MnP-type WP [Pnma], +1.5% biaxial strain in the (001) plane / r2SCAN / frequency of the lowest Γ-point optical mode (negative values denote imaginary frequencies): 122.8 cm⁻¹
intermetallic Cd$_{2}$Ag$_{3}$ [Immm], -1.5% uniaxial deformation along [001] / r2SCAN (remark: without LO-TO splitting) / maximum zone-center phonon frequency (no LO-TO splitting): 140 cm⁻¹
AsPSnZn [R3m] / MACE-MPA-0 (machine-learned potential) / E$_{form}$: -0.2 eV/atom
intermetallic Ti$_{3}$NiRh$_{2}$ [P4/mmm], lattice fixed to that of Ti$_{3}$IrRh$_{2}$ / PBEsol+SOC / average DOS within approximately ±0.2 eV of the Fermi level: 1.389 states/eV per atom
aluminum boride (AlB) [R$\bar{3}$m] / rev-vdW-DF2 / cell volume per atom: 11 A^3/atom
magnesium aluminum tin arsenide (MgAl$_{2}$SnAs$_{4}$) [I$\bar{4}$2m] / PBEsol / effective mass of electrons: 0.09 m_e
CdIr$_{4}$Si$_{2}$Sr$_{4}$Tl [I4mm] / r2SCAN+SOC / average DOS within approximately ±0.4 eV of the Fermi level: 0.387 states/eV per atom
intermetallic PtNiCu$_{2}$ [P4/mmm] / r2SCAN / average DOS within approximately ±0.4 eV of the Fermi level: 1.245 states/eV per atom